First-principles data

Task: estimate the hybrid DFT (HSE06) result for Sn(Hf) in monoclinic hafnium dioxide (P2₁/c) (charge +1, spin 1/2, about C1 symmetry, nucleus: O with 3 Hf at 2.03 to 2.16 Å, 2.82 Å from the atom with the most spin).
Answer: spin-up minus spin-down p occupation in the atom's PAW sphere 0.045 electrons